## orthorhombic NdRhO3 (100) grown on cubic LuNiSb (110)
r2SCAN+rVV10 results
work of separation: 2.86 J/m²
shortest distance across: 2.02 Å
interface dipole: 0.53 eV

## F-43m AlAs(110) on F-43m TiNiSn(110)
r2SCAN+rVV10 results
work of separation: 2.62 J/m²
shortest distance across: 2.33 Å
interface dipole: 0.10 eV

## hexagonal Nb5N6 (0001) grown on cubic MgPd (111)
r2SCAN+rVV10 results
work of separation: 2.42 J/m²
shortest distance across: 2.07 Å
contact potential: 0.09 eV

## TaN (10-10) [P-6m2] grown on bixbyite Lu2O3 (110)
r2SCAN+rVV10 results
remark: this method failed a lab check: work of separation
work of separation: 1.48 J/m²

## cubic ZrN (100) grown on tetragonal MgF2 (100)
r2SCAN+rVV10 results
remark: this method failed a lab check: work of separation
work of separation: 0.60 J/m²

## half-Heusler NbFeSb (110) grown on rhombohedral RbDyO2 (0001)
r2SCAN+rVV10 results
work of separation: 0.35 J/m²
shortest distance across: 3.68 Å
interface dipole: 2.57 eV

## hexagonal MoS2 (0001) grown on cubic ZnSe (110)
r2SCAN+rVV10 results
work of separation: 0.24 J/m²
shortest distance across: 3.44 Å
interface dipole: 0.05 eV

## P-3m1 Sb2Te(0001) on I4/mmm Bi2O2Se(103)
r2SCAN+rVV10 results
remark: this method failed a lab check: work of separation
work of separation: 0.43 J/m²

## film of Sb (0001) on C54-type TiSi2 (010)
r2SCAN+rVV10 results
work of separation: 0.89 J/m²
work of adhesion (at most twice the metal's surface energy): 0.60 J/m²
contact angle: 0 degrees
spacing: 1.90 Å

## cubic ZrRu (111) grown on rhombohedral Bi (0001)
r2SCAN+rVV10 results
work of separation: 2.68 J/m²
shortest distance across: 2.87 Å
contact potential: -0.04 eV

## rhombohedral GeSb2Te4 (0001) grown on rhombohedral MgAl2Se4 (0001)
r2SCAN+rVV10 results
work of separation: 0.20 J/m²
shortest distance across: 3.71 Å
interface dipole: 0.10 eV

## film of Y (0001) on B-terminated ZrB2 (0001)
r2SCAN+rVV10 results
work of separation: 5.40 J/m²
work of adhesion (at most twice the metal's surface energy): 2.42 J/m²
contact angle: 0 degrees
spacing: 1.88 Å

## cubic YB12 (100) grown on tetragonal WO3 (001)
r2SCAN+rVV10 results
remark: this method failed a lab check: work of separation
work of separation: 1.66 J/m²

## Fd-3m YNi2(111) on Fddd Ag2SeO4(001)
r2SCAN+rVV10 results
remark: this method failed a lab check: work of separation
work of separation: 4.62 J/m²

## film of In (101) on MoSi2 (110)
r2SCAN+rVV10 results
work of separation: 1.69 J/m²
work of adhesion (at most twice the metal's surface energy): 1.03 J/m²
contact angle: 0 degrees
spacing: 2.45 Å

## film of Cu3Au (111) on ZnF2 (110)
r2SCAN+rVV10 results
remark: this method failed a lab check: a work of adhesion's change between two substrates
work of separation: 0.67 J/m²
work of adhesion (at most twice the metal's surface energy): 0.67 J/m²
contact angle: 126 degrees

## tetragonal Hf3Te2 (001) grown on tetragonal CuGaS2 (101)
r2SCAN+rVV10 results
remark: this method failed a lab check: work of separation
work of separation: 0.28 J/m²

## Pm-3m Ca3SnO(110) on P42/mmc PtS(101)
r2SCAN+rVV10 results
work of separation: 1.68 J/m²
shortest distance across: 2.70 Å
interface dipole: -3.11 eV

## chalcopyrite-type ZnSnSb2 (110) grown on cubic ScNiBi (110)
r2SCAN+rVV10 results
work of separation: 1.90 J/m²
shortest distance across: 2.52 Å
interface dipole: 0.29 eV

## face-centered cubic Au (111) grown on hexagonal Zr5Si3 (0001)
r2SCAN+rVV10 results
work of separation: 3.86 J/m²
shortest distance across: 2.45 Å
contact potential: 2.26 eV

## orthorhombic perovskite LaCrO3 (100) grown on cubic CoAl2O4 (110)
r2SCAN+rVV10 results
work of separation: 3.15 J/m²
shortest distance across: 1.80 Å
interface dipole: -1.17 eV

## fcc Co (100) grown on cubic LaZn (100)
r2SCAN+rVV10 results
work of separation: 3.32 J/m²
shortest distance across: 2.40 Å
contact potential: 0.47 eV

## tetragonal Mn3Ga (001) grown on trigonal Er2O2Se (01-11)
r2SCAN+rVV10 results
remark: this method failed a lab check: work of separation
work of separation: 1.25 J/m²

## Bi(0001) on YB2(10−11) (aluminium diboride structure)
r2SCAN+rVV10 results
remark: this method failed its lab check
work of separation: 1.29 J/m²
work of adhesion (at most twice the metal's surface energy): 0.62 J/m²
contact angle: 0 degrees